CdHfGeO5 (C2/c) by DFT-r2SCAN -> distance to the convex hull 42 meV atom⁻¹, atomisation energy per atom 5.61 eV atom⁻¹, density ρ 6.99 g cm⁻³, energy of formation including the spin-orbit interaction -2.415 eV atom⁻¹
CoNiPd (I4mm) by DFT-r2SCAN -> optical dielectric constant (real part, 633 nm) -19, absorptive part ε2 of the complex permittivity for 633 nm light 24
KLiPuCl5 (C2/c) by r2SCAN+U -> electric field gradient Vzz at K 2.22 ×10²¹ V/m², (Vxx − Vyy)/Vzz at the K site 0.18, magnitude of CQ(K) 3.24 MHz, highest nuclear quadrupole resonance frequency of potassium 1.63 MHz, electric field gradient Vzz at Li 0.028 ×10²¹ V/m², (Vxx − Vyy)/Vzz at the Li site 0.28
Ca2Ag3Al4Sn (P-4m2) by DFT-r2SCAN -> bulk modulus 67 GPa
Ba3Mg4In2 (C2/m) by DFT-r2SCAN -> interband contribution to ε2 at 3 eV 9.6, interband contribution to ε2 at 5 eV 2.5
IrPTe (P21/c) by DFT-r2SCAN -> volume 19.3 Å³ per atom
Na2LaHgF8 (P-1) by DFT-r2SCAN -> La 5d PDOS per atom integrated over occupied states 0.9, barycentre of the filled part of the La 5d band referenced to the valence band edge Ev -2.27 eV, La 4f PDOS per atom integrated over occupied states 0.2, barycentre of the filled part of the La 4f band referenced to the valence band edge Ev -1.36 eV, Hg 5d PDOS per atom integrated over occupied states 9.5, barycentre of the filled part of the Hg 5d band referenced to the valence band edge Ev -4.74 eV
ZrCu6Si2 (P4/mmm) by DFT-r2SCAN -> lightness (L*) 75, CIELAB a* 3, CIELAB b* -3, chroma (C*ab) 4